DFT results

Crystal; Space group; System; Functional; Ionisation energy [eV]
CaCu2S2; P-3m1; (10-11) surface, ending in Cu over S, from the bulk band edges; DFT-HSE06; 4.52
La4N2S3; #58; (010) surface plane, terminated by S over La, from the bulk band edges; DFT-HSE06; 4.93
LaInPO; #166; (01-15) surface plane, terminated by O over In, from the bulk band edges; DFT-r2SCAN; 4.14
AgBiP2S6; #2; (01-1) surface plane, terminated by S over S and 2 S, from the bulk band edges; r2SCAN+rVV10; 6.01